## MoWSe₃Te in P6̄m2, no. 187, neutral V_{Se} center (site 1 of 3), supercell size: 48 atoms, reference: pure elements
rVV10 results
formation energy: 3.05 eV

## Al₄GaInAs₆ in Cm, no. 8, neutral V_{As} center (site 2 of 6), supercell size: 36 atoms, reference: pure elements
vdW-DF-C09 results
remark: doubtful: it includes the strain energy of another functional's geometry
formation energy: 3.20 eV

## GaNi₄Zr₂Sb in P3̄m1, no. 164, neutral V_{Sb} center, supercell size: 32 atoms, reference: pure elements
r2SCAN results
formation energy: 3.21 eV

## GaRh₃La₂Si₄ in P4̄m2, no. 115, neutral V_{Rh} center (5-fold site), supercell size: 30 atoms, reference: pure elements
PBEsol results
formation energy: 2.37 eV

## PdPt₂RuLa₆ in R3, no. 146, neutral Hᵢ center, supercell size: 30 atoms, reference: pure elements
r2SCAN results
formation energy: -0.65 eV

## La2Pt3NiIn2 in P3m1, neutral In vacancy (next to 6 Pt), 32-atom cell, from the pure elements
r2SCAN results
formation energy: 1.99 eV

## Al₁₆Ru₇Ti₆ in Fm3̄m, no. 225, neutral V_{Al} center (13-fold site), supercell size: 29 atoms, reference: pure elements
HSE06 results
remark: doubtful: it includes the strain energy of another functional's geometry
formation energy: 2.34 eV

## RhIrTi₄ in P4/mmm, no. 123, neutral Rh_{Ir} center, supercell size: 24 atoms, reference: pure elements
vdW-DF-cx results
remark: doubtful: it includes the strain energy of another functional's geometry
formation energy: 0.29 eV